Computed values

otherwise H-covered Si(001)-2×1, band of the rock of GeH3 bonded to Ge (2 modes per cell) at the reacting site after the step Ge2H6(g) → Ge2H5* + H* (at the two atoms of one dimer (bare Si and bare Si)), 2.4 nm² cell | r2SCAN+rVV10 (remark: the product may have lower forms) | assigned motion's contribution to the vibrational band: 67 %
α-cristobalite SiO2(101) surface with 4.9 single silanol groups per nm², band of the bend of OH bonded to Ru (mixed with the torsion of OH bonded to Si; one mode per cell) at the reacting site after the step O-Ru(C5H5)(CO)2* + H2O → O-Ru(OH)(CO)2* + CpH (earlier: RuCpEt(CO)2 binds at O-H and loses Et as C2H6), 1.6 nm² cell | r2SCAN+rVV10 (remark: the product may have lower forms) | assigned motion's contribution to the vibrational band: 75 %
amorphous Si3N4 with 4.3 NH2/nm² and 4.3 NH/nm², band of the Si-N stretch of NH bonded to two Si (mixed with the rock of NH2 bonded to Si; bend of NH bonded to two Si; one mode per cell), 1.2 nm² cell | r2SCAN+rVV10 (remark: one small patch, and a learned potential made the glass; less sure, as it couples to atoms that were held) | assigned motion's contribution to the vibrational band: 35 %
OH/H-terminated AlN(10-10) (one OH on each surface Al, one H on each surface N), band of the bend of OH bonded to Al (mixed with the Al-O stretch of OH bonded to Al; 4 modes per cell) at the reacting site before the step O-H* + HfCl4 → O-HfCl3* + HCl, 0.9 nm² cell | r2SCAN+rVV10 | assigned motion's contribution to the vibrational band: 62 %
bare MgO(100), band of the skeletal bend at N bonded to two C and Mg (mixed with the Mg-N stretch of N bonded to two C and Mg; rock of CH3 bonded to N; one mode per cell) at the reacting site after the step SiMe3(NMe2) → SiMe3* + NMe2*, 1.4 nm² cell | r2SCAN+rVV10 (remark: the product may have lower forms) | assigned motion's contribution to the vibrational band: 38 %
bare rhodium (111) substrate, band of the skeletal bend at CH bonded to two C and Rh (the 2nd highest in wavenumber of 3 such; 2 modes per cell) at the reacting site before the step C5H5* + H* → CpH (earlier: CpH dissociates at a bond to H), 1.0 nm² cell | r2SCAN+rVV10 | assigned motion's contribution to the vibrational band: 74 %
hydroxylated m-HfO2(001) with 7.6 bridging OH/nm², band of the antisymmetric Hf-O stretch of OH bonded to three Hf (mixed with the antisymmetric Hf-O stretch of OH bonded to two Hf; one mode per cell) at the reacting site after the step O-H* + HfCl4 → O-HfCl3* + HCl, 1.1 nm² cell | r2SCAN+rVV10 (remark: the product may have lower forms; less sure, as it couples to atoms that were held) | assigned motion's contribution to the vibrational band: 44 %
bare molybdenum (110) substrate, band of the bend of CH bonded to two C and Ru (mixed with the C-C stretch of CH bonded to two C and Ru; the highest in wavenumber of 6 such; 2 modes per cell) at the reacting site after the step RuCp2 → Ru(C5H5)* + C5H5*, 1.1 nm² cell | r2SCAN+rVV10 (remark: the product may have lower forms) | assigned motion's contribution to the vibrational band: 59 %
bare iridium (111) substrate, band of the scissor of CH2 bonded to C and Ir (mixed with the bend of CH bonded to two C and Ru; one mode per cell) at the reacting site after the step Ru(EtCp)2 → C14H17Ru* + H* (Ru(EtCp)2 dissociates at a C-H bond of an ethyl's CH3), 1.0 nm² cell | r2SCAN+rVV10 (remark: the product may have lower forms) | assigned motion's contribution to the vibrational band: 63 %
amorphous InGaZnO4 with 6.9 OH per nm², band of the Ga-O stretch of O bonded to Ga and Mo (mixed with the Mo-O stretch of O bonded to Ga and Mo; one mode per cell) at the reacting site before the step O-H* + O-MoO2Cl* → (O)2MoO2* + HCl (earlier: MoO2Cl2 binds at O-H and loses Cl as HCl), 1.2 nm² cell | r2SCAN+rVV10 (remark: one small patch, and a learned potential made the glass; less sure, as it couples to atoms that were held) | assigned motion's contribution to the vibrational band: 65 %
bare Ru(0001), band of the bend of CH bonded to two C and Ru (mixed with the C-C stretch of CH bonded to two C and Ru; bend of CH bonded to two C and two Ru; the 3rd highest in wavenumber of 6 such; 2 modes per cell) at the reacting site before the step C5H5* → C5H4* + H* (earlier: Cp is adsorbed alone), 1.0 nm² cell | r2SCAN+rVV10 | assigned motion's contribution to the vibrational band: 59 %
hydroxylated (0001) surface of α-Al2O3 at a bridging OH coverage of 15.3 nm⁻², band of the bend of OH bonded to two Al (mixed with the symmetric N-C stretch of CH3 bonded to N; rock of CH3 bonded to N; the higher in wavenumber of 2 such; one mode per cell) at the reacting site before the step O-H* + O-SiMe2(NMe2)* → (O)2SiMe2* + HNMe2 (earlier: SiMe2(NMe2)2 binds at O-H and loses NMe2 as HNMe2), 1.4 nm² cell | r2SCAN+rVV10 | assigned motion's contribution to the vibrational band: 46 %
bare tungsten (110) substrate, band of the antisymmetric deformation of CH3 bonded to C (4 modes per cell) at the reacting site after the step Ru(dmbd)(CO)3 → Ru(dmbd)(CO)2* + CO* (dmbd = 2,3-dimethylbutadiene), 1.1 nm² cell | r2SCAN+rVV10 (remark: the product may have lower forms) | assigned motion's contribution to the vibrational band: 67 %